electron-impact fragmentation of Nb(SH)₃ gas into the positive ion Nb(SH)₂⁺ and the negative ion SH⁻; CCSD(T)//ωB97X-D3(BJ) (remark: not checked against measurements; the neutral has a lower form); reaction threshold energy from thermochemistry at 0 K: 8.62 eV
HCHO* ⟶ CH₂* + O* at the Ni-terminated (100) facet of δ-phase Ni₂Si (lattice constants b < a < c); optB88-vdW//rev-vdW-DF2 (remark: not checked against measurements); ΔE of reaction with adsorbates at infinite separation: -0.52 eV
In-doped wurtzite GaN with In on 33.3% of cation sites, stress-free, one quasi-random Ga32In16N48 cell; r2SCAN+rVV10; mean in-plane Born effective charge of Ga (plane normal to c): 2.69 e; average Born effective charge of Ga, ∥ c: 2.82 e; mean in-plane Born effective charge of In (plane normal to c): 2.78 e; average Born effective charge of In, ∥ c: 2.96 e; mean in-plane Born effective charge of N (plane normal to c): -2.72 e; average Born effective charge of N, ∥ c: -2.86 e
normal Si-Si bond near the interface between Si(001) and Si₄O₅N₂, 1.0 Å into the Si from interface 1; TASK (remark: one site in one model; shallow levels aren't counted); single stable charge state over the full range of E_F in the Si gap: 0.00 e